Task: estimate the PBE+D3 result for monoclinic Sb4Se3SI4 (Pm).
Answer: E_f -0.54 eV atom⁻¹

Q: What does vdW-DF-cx give for the (010) surface of TiSi (Cmmm) (6.3 Å film) (remark: doubtful: it includes the strain energy of another functional's geometry)?
A: The surface formation energy is 1.47 J/m².